First-principles data

Formula; Symmetry; Case; Functional; Remark; Density of states within about 0.4 eV of the Fermi level [states/eV per atom]
Cl6 I1 Se6 W1; P-1; -; HSE06+D3(BJ); -; 0.284
Au2 Rh1 Sc1; I-4m2; -; r2SCAN+SOC; -; 0.444
Ag1 F6 Fr2; Fm-3m; neutral Fr vacancy defect, 36-atom cell; r2SCAN-L; doubtful: the average over energy may be far from the value at the Fermi level itself, and can even change the other way; 0.627
C5 Nb1 Zr5; C2/m; -; HSE03; -; 0.276
Cu1 Ge4 Pt3 Y2; C222; substitutional Ir impurity at the Pt site (4-fold site), 1 in 9; BEEF-vdW; doubtful: it relaxed to a cell whose proportions differ from the given one's by over 8%; 0.491
CeFeSi; P4/nmm; neutral Ce-on-Fe antisite, 24-atom cell; DFT (PBEsol); -; 2.207
ordered Sr0.125Ca0.875; Fm-3m; substitutional K impurity at the Sr site, 1 in 4; r2SCAN meta-GGA; -; 1.098
Sr2Pd4PAs3; P-4m2; Ge substituting for As (5-fold site), 1 in 12; DFT (PBEsol); -; 0.481